First-principles data

compound; case; functional; remark; isotropic ²⁹Si hyperfine coupling a [MHz]; axial ²⁹Si hyperfine coupling b (A∥ = a + 2b) [MHz]
4H-silicon carbide; Cl_C-P_Si pair, 4H polytype, charge +1, spin 1/2, on the hexagonal site of C and the hexagonal site of Si, about Cs symmetry, nucleus: Si with 3 C at 1.83 Å and 1 Cl at 2.46 Å, with the most spin; DD-PBE0 on HSE06 geometries; the isotropic part lacks core polarization; -89.2; -41.4